Computed values

AsGa$_{2}$InP$_{2}$ (Imm2, no. 44)
functional: GGA-PBEsol
K$_{0}$: 73 GPa

Ge$_{6}$Ta$_{2}$W(001) (C222, no. 21), slab thickness = 20.1 Å
functional: rev-vdW-DF2
remark: doubtful: it includes the strain energy of another functional's geometry
specific surface energy: 1.61 J/m^2